Calculations on neutral V_Te (site 3 of 4) in GeSc₄Te₇ in P-3m1 (36-atom cell) with DFT-PBE (remark: doubtful: the moment doesn't fit the electron count, so bands are partly filled on this k-mesh) yield a net spin magnetization integrated over the cell of 0.674 Bohr magnetons and a maximum local spin moment of 0.082 Bohr magnetons.
Calculations on neutral V_N (next to 1 Al and 2 Ta) in AlN₂OTa in Cc (40-atom cell) with DFT-r2SCAN yield a net spin magnetization integrated over the cell of 1 Bohr magnetons and a maximum local spin moment of 0.089 Bohr magnetons.
With DFT-PBEsol, we obtain for neutral V_P in AlInPSb in P3m1 (36-atom cell) (remark: doubtful) a net spin magnetization integrated over the cell of 0.207 Bohr magnetons and a maximum local spin moment of 0.015 Bohr magnetons.
With PBE+D3, we obtain for As_S in BiCl₂CuS in Cmcm (1 in 6) (remark: doubtful: the moment doesn't fit the electron count, so bands are partly filled on this k-mesh) a net spin magnetization integrated over the cell of 0.509 Bohr magnetons and a maximum local spin moment of 0.108 Bohr magnetons.
Calculations on neutral V_Al (site 3 of 3) in Al₃As₄B in R3m (32-atom cell) with RPBE (remark: doubtful) yield a net spin magnetization integrated over the cell of 0.187 Bohr magnetons and a maximum local spin moment of 0.050 Bohr magnetons.
Calculations on neutral V_Si in O₄SiSn in Cmmm (under +0.8% of biaxial strain in the (001) plane ({001} on the underlying tetragonal axes), 24-atom cell) with DFT-PBEsol yield a net spin magnetization integrated over the cell of 3.97 Bohr magnetons and a maximum local spin moment of 0.490 Bohr magnetons.
Calculations on vanadium replacing titanium in anatase O₂Ti (under +0.75% of biaxial strain in the (001) plane, 10% V) with DFT-PBEsol yield a net spin magnetization integrated over the cell of 0.993 Bohr magnetons and a maximum local spin moment of 0.760 Bohr magnetons.
With HSE03, we obtain for Bi_Sn (site 2 of 2) in GeO₈Sn₃ in Immm (1 in 6) (remark: doubtful) a net spin magnetization integrated over the cell of 0.000 Bohr magnetons and a maximum local spin moment of 0.000 Bohr magnetons.